First-principles data

MgZnSb4 (Pc, monoclinic)
functional: HSE
calculated lowest direct bandgap: 1.50 eV

CaYAl6 (P4/mmm, tetragonal)
functional: r²SCAN
D_calc: 3.13 g/cc
formation energy with respect to competing phases: 79 meV per atom
E_coh per atom: 3.77 eV per atom
density of states at the Fermi level: 0.32 per eV per atom

KPrSnSe3 (11-20) surface (P3m1, trigonal)
functional: r2SCAN+rVV10
surface energy γ: 0.7 J/m²

GaGeAsS (P-6m2, hexagonal), carriers: holes
functional: PBEsol, with HSE06's band energies
μ_p along the axis of maximum hole mobility, from full matrix elements: 630 cm² V⁻¹ s⁻¹
basal-plane hole mobility: 120 cm² V⁻¹ s⁻¹
c-axis hole mobility (tetragonal, trigonal or hexagonal crystal): 630 cm² V⁻¹ s⁻¹
weighted hole mobility μ(m*_DOS/m_e)^(3/2): 120 cm² V⁻¹ s⁻¹
hole transport lifetime τ_tr: 60 fs
abs(S) at n_h = 10¹⁸ cm⁻³ (same model): 370 μV/K